gallium(III) arsenide (F-43m, cubic), Si substituting for As at the As core of a 30° Shockley partial, Burgers vector 1/6⟨112⟩, line along ⟨110⟩, glide plane (111), core structure: glide set, with its core atoms paired along the line, one defect per 16.0 Å of line by r²SCAN → distance from Si to its nearest atom (in the bulk, charge -1) 2.37 Å, Löwdin charge of Si (in the bulk, charge -1) -0.07 e
NiAl (Pm-3m), Si on Ni's site at the antiphase boundary on (112), with a shift of 1/2[11-1] by r²SCAN → distance from Si to its nearest atom (on the site nearest the fault plane) 2.286 Å, Bader charge of Si (far from the fault) -1.80 e, distance from Si to its nearest atom (far from the fault) 2.557 Å, relaxation volume (far from the fault) 4.4 Å³
Fe (Im-3m), Si on Fe's site at the 1/2⟨111⟩ screw dislocation, Burgers vector 1/2⟨111⟩, line along ⟨111⟩, one defect per 7.4 Å of line by RPBE → distance from Si to its nearest atom (at the core) 2.4 Å, Löwdin charge of Si (at the core) -0.71 e, distance of its best site from the core's centre 1.1 Å, excess Voronoi volume of its best site in the clean core 4.6 %